With DFT (r2SCAN), we obtain for Cs4CdZnGe2 (No. 12) (+1.5% isotropic strain within the (001) plane) a lattice constant a of 8.285 Å, a lattice constant b of 11.86 Å, a lattice constant c of 6.652 Å, a density of 4.342 g/cm³, a mean distance to the nearest neighbour of 3.175 Å and a shortest distance from Ge to its first shell of neighbours of 2.419 Å.
Calculations on xenon (Xe) (No. 194) with PET-OMAD-S+D3(BJ) (machine-learned potential) yield a volume of 55.1 Å³ per atom.
With SevenNet-l3i5 (machine-learned potential), we obtain for RhBiSe (P213) a volume of 21.7 Å³ per atom.
With EAM (force field), we obtain for PtNiAl2 (No. 225) an elastic constant C11 of 82.62 GPa, an elastic constant C12 of 126.1 GPa and an elastic constant C44 of 45.32 GPa.
Calculations on ZrPd (No. 129) with DFT-PBEsol yield a bulk modulus of 138 GPa.
With PET-OMat-S (machine-learned potential), we obtain for Zr4MnPd3 (No. 123) an elastic constant C44 of 35.98 GPa, a Poisson's ratio (Hill average) of 0.409, a longitudinal speed of sound in a polycrystal of 4.461 km/s, a transverse speed of sound in a polycrystal of 1.749 km/s and an elastic Debye temperature of 224.9 K.
With DFT (r2SCAN), we obtain for SnCd2S2Se (I4mm) (+0.75% biaxial strain in the (110) plane) a computed band gap of 0.00 eV.
Calculations on Pd2AuAgSn4 (No. 164) (+1% uniaxial deformation along [0001]) with OFR2 yield a volume of 21.1 Å³ per atom.
With MACE-MPA-0 (machine-learned potential), we obtain for VMn2Ge (No. 123) (-1.2% isotropic strain within the (100) plane) an energy relative to the unstrained cell of 3.412 meV/atom and a mean in-plane stress, positive in tension of -3.847 GPa.
With PET-OMat-S (machine-learned potential), we obtain for CoNi12Li3 (No. 123) (remark: without LO-TO splitting) a highest zone-center phonon frequency of 478 cm⁻¹.
Calculations on Sn2MnSe3S3 (No. 8) (+0.5% isotropic strain within the (001) plane) with rVV10 yield a volume of 23.8 Å³ per atom.
Calculations on ordered Cs0.5K2.5P (No. 156) with DFT (r2SCAN) yield a shear modulus (Hill average) of 6.09 GPa, a Young's modulus (Hill average) of 16.10 GPa, an elastic constant C11 of 24.97 GPa, an elastic constant C12 of 14.07 GPa and an elastic constant C13 of 7.18 GPa.